Computed values

PBEsol run on 3-atom silver nucleus on clean θ-TaN(0001) (Ta-terminated), minimum-energy piled-up or vertical arrangement (remark: the heaped form may be barely stable, or a saddle) finished: shortest Ag-Ag distance in the cluster = 2.65 Å, min. distance to a surface tantalum atom = 2.75 Å, Σq_Bader over the cluster atoms = -0.83 e, net Hirshfeld spin moment of the cluster = 0.0 Bohr magnetons, adhesion energy from a single-point free-cluster reference at the supported geometry (positive if bound) = 5.70 eV
r²SCAN+rVV10 run on Ag2 cluster on Ru(0001), most stable flat-lying geometry (remark: the program warned about an electronic state) finished: shortest Ag-Ag distance in the cluster = 2.82 Å, min. distance to a surface ruthenium atom = 2.74 Å, Σq_Bader over the cluster atoms = 0.03 e, net Hirshfeld spin moment of the cluster = 0.0 Bohr magnetons, adhesion energy from a single-point free-cluster reference at the supported geometry (positive if bound) = 4.57 eV
r²SCAN+rVV10 run on 2-atom Ag nanocluster on the Si(100)-(2×1) surface whose dimer atoms are each terminated by one H, minimum-energy piled-up or vertical arrangement finished: shortest Ag-Ag distance in the cluster = 2.56 Å, min. distance to a surface silicon atom = 2.59 Å, Σq_Bader over the cluster atoms = -0.10 e, net Hirshfeld spin moment of the cluster = 0.0 Bohr magnetons, adhesion energy from a single-point free-cluster reference at the supported geometry (positive if bound) = 1.13 eV